Calculated properties

According to HSE06, Al on Zr's site next to interstitial H in monoclinic ZrO2 (P21/c) (charge -1, spin 1/2, about C1 symmetry, nucleus: Zr with 7 O at 2.08 to 2.25 Å, 3.31 Å from the atom with the most spin) (remark: hardly checked against measurements for such a metal; this charge is never the stable one; much of the isotropic part may be the PAW potential's error; the isotropic part is numerically unsure by about 3 MHz; the orbital term is left out, and may be large; the isotropic part lacks core polarization) has a ⁹¹Zr principal hyperfine coupling constant of smallest magnitude of 13.5 MHz, a zirconium-91 principal hyperfine coupling (intermediate in magnitude) of 26.5 MHz and a ⁹¹Zr hyperfine interaction tensor eigenvalue of greatest magnitude of 29.4 MHz.
At the HSE06 level, substitutional La on the Hf site neighboring a vacant O site in HZO (HfZrO4) (Pc, monoclinic) (polar orthorhombic phase, Hf and Zr in alternate (001) planes, charge +2, spin 1/2, on the O site with 2 Hf and 1 Zr at a mean 2.11 Å, about C1 symmetry, nucleus: Zr with 7 O at 2.05 to 2.23 Å, 3.16 Å from the atom with the most spin) (remark: the defect's images may have set the spin's place; the isotropic part is numerically unsure by about 3 MHz; the isotropic part lacks core polarization) shows a ⁹¹Zr principal hyperfine coupling constant of smallest magnitude of 2.97 MHz, a zirconium-91 principal hyperfine coupling (intermediate in magnitude) of 3.71 MHz and a ⁹¹Zr hyperfine interaction tensor eigenvalue of greatest magnitude of 4.06 MHz.